Computed values

We ran DFT (LDA) on rhombohedral AgLiTaNbO₆ (R3) and found that its volume per atom is 11.1 A^3/atom.
We ran DFT (LDA) on orthorhombic NiGe (Pnma) (-1.5% uniaxial strain along [001]) and found that its density of states N(E) averaged over approximately E_F ± 0.2 eV is 0.276 states/eV per atom, its E_strained − E_unstrained is 1.119 meV/atom and its tension-positive uniaxial stress is -1.839 GPa.
When Ga3AlO6 (Cm) (+1.5% shear strain between [100] and [010]) is calculated with DFT (PBEsol), the E_strained − E_unstrained is 0.704 meV/atom and the σ_shear is 1.480 GPa.
We ran DFT (PBEsol) on rock-salt SnP (Fm-3m) and found that its volume per atom is 21.5 A^3/atom.